{"compound": "the gas-phase reaction SeHI → SeH + I", "method": "PBE0-D3(BJ)", "remark": "spin-orbit coupling is treated only roughly", "bond dissociation enthalpy, ΔH_298 [kJ/mol]": 174.0, "reaction entropy at 298 K and 1 bar [J/(mol K)]": 103}
{"compound": "gas-phase reaction AgCl(thf) → AgCl + THF", "system": "thf: tetrahydrofuran", "method": "ωB97M(2)//PBE0-D3(BJ)", "remark": "not checked against measurements", "bond dissociation enthalpy, ΔH_298 [kJ/mol]": 99.4}
{"compound": "the gas-phase reaction Fe(C6H6)(dmbd) → Fe(C6H6) + dmbd", "system": "dmbd: 2,3-dimethylbutadiene", "method": "PBE0-D3(BJ)", "remark": "not checked against measurements; the functionals disagree widely", "bond dissociation enthalpy, ΔH_298 [kJ/mol]": 213.0, "reaction entropy at 298 K and 1 bar [J/(mol K)]": 195}
{"compound": "the gas-phase reaction Ge(NMe2)2(OH)2 → Ge(NMe2)2(OH) + OH", "method": "PBE0-D3(BJ)", "remark": "not checked against measurements", "bond dissociation enthalpy, ΔH_298 [kJ/mol]": 412.5, "reaction entropy at 298 K and 1 bar [J/(mol K)]": 161}
{"compound": "gas-phase reaction SiMe(OMe)3 → Si(OMe)3 + Me", "method": "r²SCAN-D4//PBE0-D3(BJ)", "bond dissociation enthalpy, ΔH_298 [kJ/mol]": 374.7}
{"compound": "the gas-phase reaction Sr(EtCp)2 → Sr(EtCp) + EtCp", "method": "ωB97M(2)//PBE0-D3(BJ)", "remark": "not checked against measurements", "bond dissociation enthalpy, ΔH_298 [kJ/mol]": 368.1}
{"compound": "gas-phase reaction Ti(iBu)4 → Ti(iBu)3 + iBu", "method": "ωB97M(2)//PBE0-D3(BJ)", "bond dissociation enthalpy, ΔH_298 [kJ/mol]": 257.5}
{"compound": "gas-phase reaction Mg(iPr)2 → Mg(iPr) + iPr", "method": "r²SCAN-D4//PBE0-D3(BJ)", "remark": "not checked against measurements", "bond dissociation enthalpy, ΔH_298 [kJ/mol]": 170.2}
{"compound": "gas-phase reaction Co(EtCp)2 → Co(EtCp) + EtCp", "method": "ωB97M-V//PBE0-D3(BJ)", "remark": "not checked against measurements; a ground state's spin is unsure", "bond dissociation enthalpy, ΔH_298 [kJ/mol]": 352.4, "Gibbs free energy of reaction at 298 K and 1 bar [kJ/mol]": 286, "Gibbs free energy of reaction at 500 K and 1 bar [kJ/mol]": 240, "Gibbs free energy of reaction at 700 K and 1 bar [kJ/mol]": 195}
{"compound": "gas-phase reaction Cd(OH)2 → Cd(OH) + OH", "method": "ωB97M-V//PBE0-D3(BJ)", "remark": "not checked against measurements", "bond dissociation enthalpy, ΔH_298 [kJ/mol]": 344.8, "Gibbs free energy of reaction at 298 K and 1 bar [kJ/mol]": 302, "Gibbs free energy of reaction at 500 K and 1 bar [kJ/mol]": 273, "Gibbs free energy of reaction at 700 K and 1 bar [kJ/mol]": 244}
{"compound": "gas-phase reaction RuCpMe(CO)2 → RuMe(CO)2 + Cp", "method": "CCSD(T)//PBE0-D3(BJ)", "remark": "not checked against measurements", "bond dissociation enthalpy, ΔH_298 [kJ/mol]": 445.4}
{"compound": "the gas-phase reaction Li(iPr-fmd) → Li + iPr-fmd", "system": "iPr-fmd: N,N'-diisopropylformamidinato", "method": "CCSD(T)//PBE0-D3(BJ)", "remark": "not checked against measurements", "bond dissociation enthalpy, ΔH_298 [kJ/mol]": 385.3}
{"compound": "gas-phase reaction Ag(hfac)(PH3) → Ag(hfac) + PH3", "system": "hfac: hexafluoroacetylacetonato", "method": "CCSD(T)//PBE0-D3(BJ)", "remark": "not checked against measurements", "bond dissociation enthalpy, ΔH_298 [kJ/mol]": 121.6}
{"compound": "gas-phase reaction Sr(iPrCp)2 → Sr(iPrCp) + iPrCp", "method": "ωB97M-V//PBE0-D3(BJ)", "remark": "not checked against measurements", "bond dissociation enthalpy, ΔH_298 [kJ/mol]": 381.7, "Gibbs free energy of reaction at 298 K and 1 bar [kJ/mol]": 320, "Gibbs free energy of reaction at 500 K and 1 bar [kJ/mol]": 275, "Gibbs free energy of reaction at 700 K and 1 bar [kJ/mol]": 231}
{"compound": "gas-phase reaction IrCl(PF3)2 → Ir(PF3)2 + Cl", "method": "CCSD(T)//PBE0-D3(BJ)", "remark": "not checked against measurements", "bond dissociation enthalpy, ΔH_298 [kJ/mol]": 430.8}
{"compound": "gas-phase reaction AgCl(N2) → AgCl + N2", "method": "ωB97M(2)//PBE0-D3(BJ)", "remark": "not checked against measurements", "bond dissociation enthalpy, ΔH_298 [kJ/mol]": 52.9}
{"compound": "gas-phase reaction InMe2I → InMe2 + I", "method": "ωB97M-V//PBE0-D3(BJ)", "remark": "not checked against measurements", "bond dissociation enthalpy, ΔH_298 [kJ/mol]": 299.7, "Gibbs free energy of reaction at 298 K and 1 bar [kJ/mol]": 260, "Gibbs free energy of reaction at 500 K and 1 bar [kJ/mol]": 232, "Gibbs free energy of reaction at 700 K and 1 bar [kJ/mol]": 204}
{"compound": "gas-phase reaction MnCp(CO)2(NCMe) → MnCp(CO)2 + MeCN", "system": "NCMe: acetonitrile", "method": "PBE0-D3(BJ)", "remark": "this method missed its lab check; a ground state's spin is unsure", "bond dissociation enthalpy, ΔH_298 [kJ/mol]": 106.6, "reaction entropy at 298 K and 1 bar [J/(mol K)]": 172}
{"compound": "the gas-phase reaction TiCp(NEt2)3 → TiCp(NEt2)2 + NEt2", "method": "PBE0-D3(BJ)", "remark": "not checked against measurements", "bond dissociation enthalpy, ΔH_298 [kJ/mol]": 243.1, "reaction entropy at 298 K and 1 bar [J/(mol K)]": 234}
{"compound": "gas-phase reaction WF2Cl4 → WF2Cl3 + Cl", "method": "ωB97M(2)//PBE0-D3(BJ)", "bond dissociation enthalpy, ΔH_298 [kJ/mol]": 234.0}
{"compound": "gas-phase reaction TaCl3(OH)2 → TaCl2(OH)2 + Cl", "method": "CCSD(T)//PBE0-D3(BJ)", "bond dissociation enthalpy, ΔH_298 [kJ/mol]": 389.4}
{"compound": "gas-phase reaction Ga(GeH3)Cl2 → GaCl2 + GeH3", "method": "PBE0-D3(BJ)", "remark": "not checked against measurements", "bond dissociation enthalpy, ΔH_298 [kJ/mol]": 269.5, "reaction entropy at 298 K and 1 bar [J/(mol K)]": 148}
{"compound": "gas-phase reaction Hf(SiH3)(OMe)3 → Hf(OMe)3 + SiH3", "method": "ωB97M(2)//PBE0-D3(BJ)", "remark": "not checked against measurements", "bond dissociation enthalpy, ΔH_298 [kJ/mol]": 279.3}
{"compound": "gas-phase reaction AlH2F → AlH2 + F", "method": "PBE0-D3(BJ)", "remark": "not checked against measurements", "bond dissociation enthalpy, ΔH_298 [kJ/mol]": 634.7, "reaction entropy at 298 K and 1 bar [J/(mol K)]": 131}
{"compound": "gas-phase reaction SeH2 → SeH + H", "method": "PBE0-D3(BJ)", "bond dissociation enthalpy, ΔH_298 [kJ/mol]": 319.9, "reaction entropy at 298 K and 1 bar [J/(mol K)]": 100}
{"compound": "the gas-phase reaction TeMeCl → TeMe + Cl", "method": "ωB97M(2)//PBE0-D3(BJ)", "remark": "spin-orbit coupling is treated only roughly", "bond dissociation enthalpy, ΔH_298 [kJ/mol]": 257.3}
{"compound": "the gas-phase reaction Zr(NMe2)3(Me-amd) → Zr(NMe2)3 + Me-amd", "system": "Me-amd: N,N'-dimethylacetamidinato", "method": "ωB97M(2)//PBE0-D3(BJ)", "remark": "not checked against measurements", "bond dissociation enthalpy, ΔH_298 [kJ/mol]": 452.6}
{"compound": "gas-phase reaction ZnHCl → ZnCl + H", "method": "CCSD(T)//PBE0-D3(BJ)", "bond dissociation enthalpy, ΔH_298 [kJ/mol]": 342.8}
{"compound": "gas-phase reaction Hf(NMe2)4(CO) → Hf(NMe2)4 + CO", "method": "ωB97M-V//PBE0-D3(BJ)", "remark": "not checked against measurements", "bond dissociation enthalpy, ΔH_298 [kJ/mol]": 9.4, "Gibbs free energy of reaction at 298 K and 1 bar [kJ/mol]": -36, "Gibbs free energy of reaction at 500 K and 1 bar [kJ/mol]": -67, "Gibbs free energy of reaction at 700 K and 1 bar [kJ/mol]": -98}
{"compound": "gas-phase reaction Cr(CO)5(PEt3) → Cr(CO)4(PEt3) + CO", "method": "ωB97M-V//PBE0-D3(BJ)", "remark": "this method missed its lab check", "bond dissociation enthalpy, ΔH_298 [kJ/mol]": 169.4, "Gibbs free energy of reaction at 298 K and 1 bar [kJ/mol]": 117, "Gibbs free energy of reaction at 500 K and 1 bar [kJ/mol]": 82, "Gibbs free energy of reaction at 700 K and 1 bar [kJ/mol]": 48}
{"compound": "gas-phase reaction WFCl5 → WFCl4 + Cl", "method": "PBE0-D3(BJ)", "bond dissociation enthalpy, ΔH_298 [kJ/mol]": 222.0, "reaction entropy at 298 K and 1 bar [J/(mol K)]": 150}
{"compound": "gas-phase reaction MoF3Cl2 → MoF3Cl + Cl", "method": "ωB97M-V//PBE0-D3(BJ)", "bond dissociation enthalpy, ΔH_298 [kJ/mol]": 230.0, "Gibbs free energy of reaction at 298 K and 1 bar [kJ/mol]": 188, "Gibbs free energy of reaction at 500 K and 1 bar [kJ/mol]": 160, "Gibbs free energy of reaction at 700 K and 1 bar [kJ/mol]": 133}